compound & case & method & remark & result \\
\hline
alpha-cristobalite SiO$_{2}$ (101) surface carrying 4.9 × 10¹⁴ NH$_{2}$/cm² & band of the Si-N stretch of NH2 bonded to Si (one mode per cell) at the reacting site before the step N-H* + SiMe3(NMe2) → N-SiMe3* + HNMe2, cell area 1.6 nm² & r2SCAN+rVV10 & such values missed their lab check in r2SCAN+rVV10; one of several forms of this termination & wave number (harmonic) 887 cm^-1; ω$_{harm}$ (D in place of H) 840 cm^-1 \\
c-silicon & $\mathrm{Na_{i}}$, charge +1, Td symmetry, local vibrational mode: the only one, mostly of atoms other than the defect's Na, 3-fold degenerate & r²SCAN & may depend on the cell's size and k-points & wave number within the harmonic approximation 529 cm^-1 \\